First-principles data

1. 4H-SiC, Ir_i defect, 4H polytype, charge +2, spin 1/2, about Cs symmetry, nucleus: Si with 4 C at 1.86 to 1.88 Å, 4.03 Å from the atom with the most spin: r2SCAN on HSE06 geometries (remark: this charge is never the stable one; sensitive to the k-mesh) Voronoi spin population of the atom 0.041 electrons